Calculated properties

Mg substituting for Mo at the (112)[1-10] symmetric tilt grain boundary in C11b MoSi2 (one solute atom per 0.82 nm²) was studied in RPBE (remark: not checked against measurements), where its energy change on moving the solute from a substitutional site in bulk MoSi₂ to the most stable segregation site equals -1.13 eV.